{"compound": "Hf₃V₃Ag₄", "space_group": "Amm2, No. 38", "method": "PBEsol", "remark": "doubtful", "energy of mixing from V3Ag2 and Hf3Ag2 in the I4/mmm structure [meV/atom]": 0.454}